Computed values

Compound & Space group & Case & Functional & Remark & Result & expt. \\
\hline
germanium monosulfide & #160 & - & HSEsol & doubtful: the gap is so narrow that the bands may be crossed or inverted & calculated band gap 0.12 eV & GeS (orthorhombic, Pnma): band gap = 1.8 eV \\
MnFeNi6 & P4/mmm & - & DFT (PBE) & - & lattice constant a 3.559 Å; lattice constant c 7.114 Å; density 8.531 g/cm³; mean distance to the nearest neighbour 2.500 Å; mean distance from Ni to its 12 nearest neighbours 2.516 Å & - \\
selenium & #152 & neutral single vacancy (V$_{\mathrm{Se}}$), relative to the pure elements, supercell of 27 atoms & revPBE & doubtful: it includes the strain energy of another functional's geometry & formation energy 0.94 eV & - \\
Pd$_{4}$Se (001) surface & #114 & film thickness 8.5 Å & DFT (r2SCAN) & - & work function 4.75 eV & - \\
ordered Cd$_{0.5}$Hg$_{0.5}$S$_{0.5}$Se$_{0.5}$ & #156 & - & DFT (LDA) & - & formation energy -0.40 eV/atom & - \\
ordered In$_{0.25}$Ga$_{0.75}$As$_{0.75}$P$_{0.25}$ & #38 & - & DFT (PBEsol) & - & volume 23.4 Å³/atom & - \\
Ta$_{2}$VCN$_{2}$ & #38 & - & DFT (LDA) & - & formation energy -1.09 eV/atom & - \\
TiMoSeTe3 & P3m1 & - & rev-vdW-DF2 & - & formation energy -0.54 eV/atom & - \\
In3PAs2 & Imm2 & neutral In vacancy (next to 3 As and 1 P), 30-atom cell, from the pure elements & DFT (r2SCAN) & - & formation energy 4.23 eV & - \\
beta-tin silicon (001) surface & - & film thickness 10.5 Å & SevenNet-0 (machine-learned potential) & doubtful & surface energy 0.57 J/m2 & Si (Fd-3m): surface energy = 1.24 J/m² \\
BiInSb2Te6 & Cm & - & DFT (LDA) & doubtful & density of states within about 0.2 eV of the Fermi level 0.100 states/eV per atom & - \\
CdHg4Te5 & R3m & (11-20) surface, 4.6 Å film & DFT (PBEsol) & - & ionization energy 5.07 eV & - \\